## monoclinic zirconium(IV) oxide, rhodium incorporated on the zirconium sublattice (RhZr), q = +2, S = 3/2, approximately C1 symmetry
PBEsol on HSE06 geometries results
remark: a lower, rearranged state exists
total oxygen spin population: 1.88 electrons
total rhodium spin population: 1.12 electrons
total zirconium spin population: 0.00 electrons